DFT (r2SCAN) run on Tl₂Nb₂O₇ [Ima2, orthorhombic] finished: net magnetization = 0.00 μB per atom
HSE06+D3 run on Mg3VS4 [Pm-3m] finished: net magnetization = 0.00 μB per atom
DFT (r2SCAN) run on LiCu₂O₃ [Pmmn, orthorhombic] finished: net magnetization = 0.00 μB per atom
r²SCAN+U run on MgTiTeO₆ [P4₂nm, tetragonal] finished: net magnetization = 0.00 μB per atom
DFT (r2SCAN) run on Li₅RhN₄ [P4/m, tetragonal] finished: net magnetization = 0.00 μB per atom
r²SCANh run on Rb4NaLu3Ta2O12 [C2] finished: net magnetization = 0.00 μB per atom
DFT (r2SCAN) run on CuAu-type CuInS₂ finished: net magnetization = 0.00 μB per atom
r²SCAN+rVV10 run on LiPtSbS₂ [Pca2₁, orthorhombic] finished: net magnetization = 0.00 μB per atom
DFT (r2SCAN) run on In₈PbSb [P4/m, tetragonal] finished: net magnetization = 0.00 μB per atom
DFT (r2SCAN) run on ScTeS [Immm, orthorhombic] finished: net magnetization = 0.00 μB per atom
r²SCAN+rVV10 run on K₂MgSiO₄ [Pca2₁, orthorhombic] finished: net magnetization = 0.00 μB per atom
DFT (r2SCAN) run on Ta₃V₂CrC [Fd3̄m, cubic] (remark: the magnetic order is undecided) finished: net magnetization = 0.10 μB per atom
DFT (r2SCAN) run on Ac₂O₂(O₂) [C2/m, monoclinic] finished: net magnetization = 0.00 μB per atom
DFT (r2SCAN) run on NiZnAs [F4̄3m, cubic] finished: net magnetization = 0.00 μB per atom
r²SCAN+rVV10 run on CsBaSb [Pnma, orthorhombic] finished: net magnetization = 0.00 μB per atom
DFT (r2SCAN) run on Cs₂MgCl₄ [Fd3̄m, cubic] finished: net magnetization = 0.00 μB per atom